HfNiAl (Imma) was studied in r2SCAN, where its bulk modulus equals 154 GPa. Ni16Ag6As7 (Fm-3m, #225) was studied in r2SCAN, where its net magnetic moment equals 0.00 μB/atom.